DFT results

TaV$_{3}$O$_{8}$ (Immm) by r2SCAN+U → shear modulus 101 GPa, Young's modulus 265 GPa
RbY$_{4}$BiTe$_{4}$ (R3m) by r2SCAN+rVV10 → shear modulus 25 GPa, Young's modulus 64 GPa
perovskite-type YRh3B (Pm-3m) by r2SCAN+rVV10 → shear modulus 96 GPa, Young's modulus 248 GPa
HgAlSbTe (R3m) by r2SCAN → shear modulus 22 GPa, Young's modulus 57 GPa
GeAs$_{2}$S (Pmn2$_{1}$) by r2SCAN+rVV10 → shear modulus 22 GPa, Young's modulus 53 GPa
La$_{2}$Zn$_{3}$Ga$_{5}$ (P$\bar{4}$m2) by PBEsol → shear modulus 47 GPa, Young's modulus 118 GPa
La$_{3}$AlO (Pm$\bar{3}$m) by r2SCAN+rVV10 → shear modulus 42 GPa, Young's modulus 106 GPa
HgAlSi5As3 (P1) by r2SCAN+rVV10 → shear modulus 48 GPa, Young's modulus 121 GPa
KNaSnSi$_{3}$As$_{6}$ (P$\bar{1}$) by r2SCAN → shear modulus 18 GPa, Young's modulus 45 GPa
rubidium niobate (R3m), spin-restricted by r2SCAN+rVV10 → shear modulus 35.2 GPa, Young's modulus 95.3 GPa
Ba$_{3}$Ta$_{2}$O$_{7}$ (I4/mmm) by r2SCAN → shear modulus 71 GPa, Young's modulus 183 GPa
Zr$_{3}$B$_{4}$N (R$\bar{3}$m) by PBEsol → shear modulus 213 GPa, Young's modulus 499 GPa
Sc4MgAg3 (Pmmm) by r2SCAN → shear modulus 33 GPa, Young's modulus 87 GPa
MgMn$_{4}$Be$_{10}$As$_{10}$ (C2/m) by MS2 → shear modulus 40 GPa, Young's modulus 104 GPa
InGa$_{3}$Sb$_{4}$ (P$\bar{4}$3m) by r2SCAN → shear modulus 30 GPa, Young's modulus 76 GPa
Sr$_{2}$CuBi (Fm$\bar{3}$m) by r2SCAN+rVV10 → shear modulus 22 GPa, Young's modulus 54 GPa
CaGe$_{2}$S$_{2}$ (P$\bar{3}$m1) by PBEsol → shear modulus 27 GPa, Young's modulus 70 GPa
Au2InGaTe4 (I-4) by r2SCAN → shear modulus 8 GPa, Young's modulus 22 GPa
magnesium nitride (C2/m) by r2SCAN → shear modulus 55 GPa, Young's modulus 141 GPa
TiCuB (Cmcm) by r2SCAN → shear modulus 138 GPa, Young's modulus 335 GPa
ScIrSi (Pnma) by r2SCAN → shear modulus 98 GPa, Young's modulus 249 GPa
Ni7Pd (Fm-3m) by r2SCAN → shear modulus 94 GPa, Young's modulus 243 GPa
beryllium selenate (C222$_{1}$) by r2SCAN+rVV10 → shear modulus 37 GPa, Young's modulus 81 GPa
K$_{4}$Tl$_{4}$Al$_{6}$Si$_{6}$O$_{24}$ClF (P23) by r2SCAN → shear modulus 30 GPa, Young's modulus 79 GPa
Ta$_{4}$GeSi$_{7}$ (P6$_{2}$22) by r2SCAN → shear modulus 153 GPa, Young's modulus 362 GPa
MgBeTi$_{2}$V$_{2}$O$_{8}$ (Cmc2$_{1}$) by r2SCAN+U → shear modulus 82 GPa, Young's modulus 213 GPa
RhSn (Pnma) by r2SCAN → shear modulus 49 GPa, Young's modulus 130 GPa
Mn$_{3}$InO$_{6}$ (Ia$\bar{3}$) by r2SCAN → shear modulus 72 GPa, Young's modulus 189 GPa
Ti3VB6 (Amm2) by r2SCAN → shear modulus 245 GPa, Young's modulus 558 GPa
HfTa2Sb (Cmcm), no spin by r2SCAN → shear modulus 52.6 GPa, Young's modulus 143 GPa
MgMnO$_{3}$ ilmenite by r2SCAN+U → shear modulus 103 GPa, Young's modulus 260 GPa
Mg$_{3}$TeSe$_{2}$ (P6$_{3}$/mmc) by r2SCAN+rVV10 → shear modulus 39 GPa, Young's modulus 96 GPa